With r²SCAN, we obtain for N on O's site next to Si on Zr's site in monoclinic ZrO2 in P21/c (in its lowest form at each charge) (remark: the supercell may bias an open shell's anisotropy; not checked against measurements) a dE_f/dε_∥ ((001) biaxial strain, tension positive, charge state +2, E<sub>F</sub> = E<sub>VBM</sub>) of 63 meV/% and a dE^f/dε under [100] uniaxial tension, charge state +2, E<sub>F</sub> = E<sub>V</sub> of 63 meV/%.
Calculations on CH<sub>3</sub>CH(CH<sub>3</sub>)NH(ads) → CH<sub>3</sub>CH(CH<sub>3</sub>)N(ads) + H(ads) on Al-terminated NiAl(100) with r2SCAN+rVV10//rev-vdW-DF2 (remark: the same calculation in rev-vdW-DF2 missed its lab check) yield a reaction barrier measured from the adsorbed reactant of 1.32 eV.
With rev-vdW-DF2, we obtain for an ordered monolayer of the phosphonic acid C4H11O3P (R-PO(OH)2 → RPO3* + H2, R = butyl) on bare Rh(111) surface (grafting density 3.22 molecules/nm², 1 per simulation cell) a total number of gauche linkages in the tails of 0 per cell, a number of adsorbate–surface bonds averaged over the molecules of 3 per molecule and an average adsorbate–substrate bond length d(O–Rh) of 2.04 angstrom.
With r2SCAN on r2SCAN+rVV10 geometries, we obtain for a Cl atom (bonded to W, and to Ir of the surface; Cl-W 2.58 Å, Cl-surface Ir 2.40 Å) of intact adsorbed WOCl4 on p(2×2)-O/Ir(111) (0.25 ML, fcc hollow) (at a coverage of 0.98/nm²) (remark: partly dissociated, with a bond stretched by over 18%; at best metastable, as a reacted form is lower; a bond of the surface opens) an initial-state Bader charge of Cl (no core hole) of -0.45 e, an atoms-in-molecules (AIM) charge on Cl with the core vacancy present and its charge counted of 0.02 e and an adsorbate's uptake of Bader electrons in response to core ionisation (overstates the charge transfer) of 0.60.
Calculations on interstitial H in a non-crystalline In-Al-Zn mixed oxide (In:Al:Zn = 3:1:2 by moles of metal) (q = -1, hydroxyl, d(O–Zn) = 2.11, 2.27 Å, d(O–In) = 2.25 Å, d(H···O) = 2.39 Å to the next O) with r²SCAN (remark: a learned potential made the glass; this method's wavenumbers just missed their lab check) yield a harmonic ν(O-H) of 3724 1/cm, an O–H bond distance of 0.967 angstrom and a Bader atomic charge of H of 0.57 e.
Calculations on polar orthorhombic (Pca21) HfO2 with Sc on 6.25% of the cation sites and compensating vacancies on 1.56% of the O sites ((001) film at 0% biaxial strain, one quasi-random Hf30Sc2O63 cell, uniform polarization reversal with the polar and spacer layers swapping roles) with r2SCAN+rVV10 (remark: this method missed its lab check; real films switch at far lower fields) yield a theoretical intrinsic coercivity from the steepest slope of the polarization-reversal path, forward of 15.7 MV/cm and a homogeneous-switching coercive field from the path's steepest slope, backward of 13.6 MV/cm.
With r2SCAN ΔSCF on r2SCAN+rVV10 geometries, we obtain for a C atom (in C7H5CoO2; bonded to O and Co) of reacted CoCp(CO)2 (turned into C7H7CoNO2 (with NH2 from the slab, on Hf)) on aminated monoclinic HfO<sub>2</sub>(001) with 3.8 × 10¹⁴ cm⁻² bridging NH<sub>2</sub> and 3.8 × 10¹⁴ cm⁻² bridging OH (at a coverage of 0.95/nm²) (remark: not checked against measurements; the surface is metastable, as it has a lower form; other products may be lower; less sure, as electrons probably drifted into a level that the hole pulls down) a core-level C 1s binding-energy shift (relative to C bonded to O and Co in gaseous CoCp(CO)2) of -2.22 eV and a final-state (screening) part of the C 1s shift (relative to C bonded to O and Co in gaseous CoCp(CO)2) of -1.53 eV.
With HSEsol, we obtain for Ga on Zn's site next to N on O's site in wurtzite ZnO in P63mc (in its lowest form at each charge) (remark: not checked against measurements) a defect relaxation volume for q = 0 of -0.3 Å3, a biaxial strain coefficient of the formation energy, (001) plane, tensile strain positive, charge state q = 0 of 5 meV/%, a minimum ∂E<sub>form</sub>/∂ε over orientations, uniaxial tension along [100] with lateral relaxation, charge state 0 of 1 meV/% and a maximum ∂E<sub>form</sub>/∂ε over orientations, uniaxial tension along [100] with lateral relaxation, charge state 0 of 2 meV/%.
With HSE06 on r2SCAN+rVV10 geometries, we obtain for antipolar Pbca-Hf<sub>0.5</sub>Zr<sub>0.5</sub>O<sub>2</sub> with 3.12% of the host cations replaced by magnesium and 1.56% of the oxygen sites left vacant to compensate (epitaxial constraint: polar phase (001), biaxial strain +3%, orientation of lowest energy for this phase, 1 SQS, Zr<sub>16</sub>Hf<sub>15</sub>MgO<sub>63</sub>) (remark: not checked against measurements) a film energy relative to the polar orthorhombic phase (Pca2_1) film of -13.3 meV per formula unit.
Calculations on an O atom (neighbours In at 2.10 Å (which has 5 O), In at 2.15 Å (5 O), In at 2.16 Å (6 O); 2.56 Å from the defect) at interstitial H (charge -1; as H on metal; nearest metals In at 1.8 Å, Ga at 2.3 Å, Ga at 2.5 Å, In at 3.0 Å and In at 3.1 Å) in amorphous In-Ga-O with In:Ga = 1:2 with LAK ΔSCF on r2SCAN geometries (remark: not checked against measurements; a learned potential made the glass; usually not the lowest form at this charge; without the cell's charged background, about 0.2 eV higher per unit of positive charge) yield a XPS chemical shift ΔE<sub>b</sub> of the O 1s level relative to its mean in the defect-free film of -1.23 eV.
With HSE, we obtain for an added C atom (bonded to 1 O at 1.13 Å and 1 C at 1.33 Å with an angle of 174°; 1.0 Å into the amorphous SiO2 from the interface) at interstitial C (charge 0; 1.0 Å into the amorphous SiO2 from the interface) in a stack of SiO<sub>2</sub> layer on the 4H-SiC(1-100) surface (remark: one small model of the interface; includes a wider rearrangement of the stack; atoms move off their sites) a ground-state IAO charge of C of 0.55 e.
Calculations on the aqueous conversion of [Sc(C6H5O7)(OH)(H2O)3]⁻ (distorted capped trigonal prismatic, singlet, ligand bound by 1 alcohol OH and 2 carboxyl O, protonated at coordinated alcohol O) to [Sc(C6H5O7)(OH)(H2O)2]⁻ (octahedral, singlet, ligand bound by 1 alcohol OH and 2 carboxyl O, protonated at coordinated alcohol O) (balanced by liquid water; ligand, in any protonation state: citrate) with r2SCAN-D4/SMD//B3LYP-D4 with no outer waters (remark: not checked against measurements) yield a standard Gibbs free energy change at 25 °C of -9.8 kJ mol⁻¹.